Simulation summary

HSE06 (partly with r²SCAN force constants) + T-matrix and Boltzmann transport run on β-Si3N4 (P63/m), Zr on Si's site, neutral, 1e20 defects/cm³, averaged over directions (remark: the same calculation in r2SCAN missed its lab check; may not be converged in the phonon mesh; this method makes the pure crystal's conductivity far too high; a defect's relative effect may be much too large) finished: relative lowering of the 300 K lattice thermal conductivity = 67 %
r²SCAN run on Ru (P63/mmc), Cr on Ru's site at the I2 stacking fault on (0001) finished: Bader charge of Cr at the site nearest the fault plane = 0.86 e, nearest-neighbour distance of Cr at the site closest to the fault plane = 2.642 angstrom, Bader charge on Cr in the bulk-like region far from the fault = 0.85 e, Cr nearest-neighbour distance far from the fault plane = 2.627 angstrom, relaxation volume at a bulk-like site far from the fault plane = -0.9 Å3